First-principles data

Task: estimate the r²SCAN result for an As$_\text{Si}$-Zr$_\text{Si}$ pair in low quartz (SiO$_2$) (net charge +1 e).
Answer: Bader charge of O (one atom 3.0 Å from the defect's centre, the higher in value of 2 sorts there) -1.33 e, Bader charge of O (one atom 3.1 Å from the defect's centre) -1.43 e, Bader charge of Si (one atom 3.4 Å from the defect's centre) 3.23 e, Bader charge of Si (one atom 3.6 Å from the defect's centre) 3.22 e, Bader charge of Si (one atom 3.9 Å from the defect's centre) 3.23 e and Bader charge of Si (one atom 4.1 Å from the defect's centre) 3.22 e

Q: What does r2SCAN on r2SCAN+rVV10 geometries give for an O atom (bonded to Ru, and to Si of the surface; one of 2 alike) of intact adsorbed RuO4 on chlorine-passivated Si(100)-2×1 surface with a single Cl on every dimer atom (at a coverage of 0.85/nm²) (remark: at best metastable, as a reacted form is lower; a bond of the surface opens; less sure, as electrons probably drifted into a level that the hole pulls down)?
A: The Bader charge of O (with the core hole, counting its charge) is -0.77 e and the adsorbate's gain of Bader electrons with the core hole (which overstates the charge transfer) is 0.31.

Q: What does r²SCAN give for a Ga$_\text{Zr}$-V$_\text{O}$ pair in monoclinic ZrO$_2$ (space group P2$_1$/c) (defect charge -1, O site with CN = 3, host d(O–Zr) = 2.05–2.16 Å)?
A: The Bader charge of O (one atom 2.3 Å from the defect's centre) is -1.30 e, the Bader charge of O (one atom 2.4 Å from the defect's centre, the lower in value of 2 sorts there) is -1.34 e, the Bader charge of O (one atom 2.4 Å from the defect's centre, the higher in value of 2 sorts there) is -1.27 e, the Bader charge of Zr (one atom 2.5 Å from the defect's centre) is 2.57 e, the Bader charge of Zr (one atom 2.6 Å from the defect's centre) is 2.57 e and the Bader charge of O (one atom 2.7 Å from the defect's centre) is -1.32 e.

Q: What does r2SCAN on r2SCAN+rVV10 geometries give for an O atom (bonded to H and C; donating an H bond to O) of intact adsorbed acetic acid on OH-terminated amorphous HfO$_2$ (6.7 OH nm⁻²) (at a coverage of 0.84/nm²) (remark: one small patch, and a learned potential made the glass)?
A: The Bader charge of O (ground state) is -1.25 e, the Bader charge of O (with the core hole, counting its charge) is -0.74 e and the adsorbate's gain of Bader electrons with the core hole (which overstates the charge transfer) is 0.17.

Task: estimate the r²SCAN result for a V$_\text{Ga}$-V$_\text{O}$ pair in monoclinic indium gallium zinc oxide (InGaZnO$_4$) (space group P2/m) (-1 charge state, Ga and Zn arranged in ordered rows, O site with distances O–Ga 1.88–2.15 Å (×2) and O–Zn 1.97 Å (×2)).
Answer: Bader charge of O (mean over 2 atoms 3.3 Å from the defect's centre) -1.28 e, Bader charge of Zn (mean over 2 atoms 3.3 Å from the defect's centre) 1.35 e, Bader charge of Ga (one atom 3.5 Å from the defect's centre) 1.91 e and Bader charge of Zn (mean over 2 atoms 4.1 Å from the defect's centre) 1.32 e

Task: estimate the r²SCAN result for a V$_\text{In}$-V$_\text{O}$ pair in bixbyite In$_2$O$_3$ (space group Ia$\bar{3}$) (charge -1, on the In site with 6 O at 2.13 to 2.23 Å, atom: O with 3 In at 2.05 to 2.10 Å, 2.5 Å from the defect).
Answer: Bader charge of O (ground state) -1.26 e and change in the Bader charge of O (from the perfect crystal) 0.03 e

Q: What does r2SCAN on r2SCAN+rVV10 geometries give for a surface O atom (bonded to Ru, and to Si of the adsorbate; 0.9 Å above the adsorbate-free surface's top heavy atom) beside reacted SiH3(NiPr2) (split into C6H14NSi (on O and Ru) and 3 × H (on Ru)) on (2×2)-O_hcp/Ru(0001) at θ_O = 0.25 (at a coverage of 0.99/nm²) (remark: other products may be lower)?
A: The Bader charge of O (ground state) is -1.34 e and the Bader charge of O (with the core hole, counting its charge) is -0.86 e.

Q: What does r2SCAN on r2SCAN+rVV10 geometries give for a surface O atom (bonded to 3 Al; accepting an H bond from O; 2.9 Å below the adsorbate-free surface's top heavy atom) beside intact adsorbed SiCl2 on OH-terminated amorphous Al$_2$O$_3$ (7.2 OH nm⁻²) (at a coverage of 0.90/nm²) (remark: one small patch, and a learned potential made the glass; the surface is metastable, as it has a lower form; at best metastable, as a reacted form is lower; a bond of the surface opens)?
A: The Bader charge of O (ground state) is -1.64 e and the Bader charge of O (with the core hole, counting its charge) is -0.94 e.

Task: estimate the r²SCAN result for N$_\text{O}$ in monoclinic ordered Hf$_{0.5}$Zr$_{0.5}$O$_2$ (space group Pc) (polar orthorhombic phase, Hf and Zr in alternate (001) planes, charge +3, on the O site with 2 Zr at 2.04 to 2.16 Å and 1 Hf at 2.13 Å, atom: O with 1 N at 1.45 Å, 2 Hf at 2.13 to 2.22 Å and 1 Zr at 2.58 Å, 1.4 Å from the defect).
Answer: Bader charge of O (ground state) -0.88 e and change in the Bader charge of O (from the perfect crystal) 0.44 e

Task: estimate the r²SCAN result for N on O's site next to Si on Ga's site in beta-Ga2O3 (space group C2/m) (charge 0, on the O site with 4 Ga at 1.87 to 2.07 Å and the Ga site with 4 O at 1.84 to 1.87 Å).
Answer: Bader charge of O (mean over 2 atoms 2.1 Å from the defect's centre) -1.47 e, Bader charge of O (one atom 2.2 Å from the defect's centre) -1.50 e, Bader charge of Ga (one atom 2.5 Å from the defect's centre) 1.95 e, Bader charge of Ga (mean over 2 atoms 2.6 Å from the defect's centre) 1.96 e, Bader charge of O (mean over 2 atoms 3.0 Å from the defect's centre) -1.30 e and Bader charge of O (mean over 2 atoms 3.1 Å from the defect's centre) -1.30 e

Q: What does r²SCAN give for O$_\text{N}$ in wurtzite AlN (space group P6$_3$mc) (charge -1, atom: O with 3 Al at 1.74 to 1.83 Å, part of the defect)?
A: The Bader charge of O (ground state) is -1.76 e.

Task: estimate the r²SCAN result for Pd$_\text{Sn}$ in rutile SnO$_2$ (charge 0, atom: O with 1 Pd at 2.02 Å and 2 Sn at 2.07 Å, 2.0 Å from the defect).
Answer: Bader charge of O (ground state) -1.11 e and change in the Bader charge of O (from the perfect crystal) 0.18 e